Computed values

crystal	method	theoretical band gap [eV]
post-perovskite NaZnF3	HSE	6.76